AgBiO₂ (space group P2₁/m, No. 11), calculated at 300 K / r2SCAN+rVV10 / median group velocity of heat-carrying phonons along the direction of highest thermal conductivity 1.6 km s⁻¹ / median τph (heat carriers, highest-κ direction) 16 ps
BaPdWO6 (space group P312), at 600 K / r²SCAN / median heat-carrier MFP 7.6 nm / median group velocity of heat-carrying phonons 2.3 km s⁻¹ / median τph (heat carriers) 3.5 ps
B1 gallium nitride / r²SCAN / frequency of the strongest IR mode 251 cm^-1 / band strength A of the most intense IR absorption 3170 km/mol / summed IR intensity ΣI_IR 3170 km/mol / highest LO frequency of the IR-active modes 673 cm^-1; vs observed: GaN (wurtzite, P63mc): zone-centre LO phonon = 91 meV (298 K)
C8H6CdClN3O3S (space group P21), electrons / r2SCAN with spin–orbit coupling (remark: The electrons are so heavy that they may hop rather than move in bands, which the calculation assumes) / Seebeck coefficient at 600 K and a carrier concentration of 1e+18 cm⁻³ -786 μV K⁻¹ / Seebeck coefficient at 600 K and a carrier concentration of 1e+19 cm⁻³ -587 μV K⁻¹ / Seebeck coefficient at 600 K and a carrier concentration of 1e+20 cm⁻³ -388 μV K⁻¹ / Seebeck coefficient at 600 K and a carrier concentration of 1e+21 cm⁻³ -182 μV K⁻¹
MgSn(AsO₄)₂ (space group C2/m, No. 12) / r²SCAN / mean on-site interatomic force constant (IFC) for Mg 146 N/m / mean on-site interatomic force constant (IFC) for Sn 413 N/m / mean on-site interatomic force constant (IFC) for As 793 N/m / mean on-site interatomic force constant (IFC) for O 283 N/m
YMgScS₄ (space group Imma, No. 74), electron carriers / HSE06 with spin–orbit coupling / Seebeck coefficient at 600 K and a carrier concentration of 1e+18 cm⁻³ -500 μV K⁻¹ / Seebeck coefficient at 600 K and a carrier concentration of 1e+19 cm⁻³ -306 μV K⁻¹ / Seebeck coefficient at 600 K and a carrier concentration of 1e+20 cm⁻³ -139 μV K⁻¹ / Seebeck coefficient at 600 K and a carrier concentration of 1e+21 cm⁻³ -78 μV K⁻¹
KCeSiS₄ (space group P2₁, No. 4) / r2SCAN+rVV10 and HSE06 / elastic modulus c11 64.1 GPa / elastic modulus c12 12.6 GPa / elastic modulus c13 15.6 GPa / elastic modulus c22 54.0 GPa / elastic modulus c23 10.4 GPa / elastic modulus c33 41.9 GPa
Ni₂In₃ (space group P3̄m1, No. 164), Ni 2p3/2 XPS peak / HSE / BE relative to EF 850.12 eV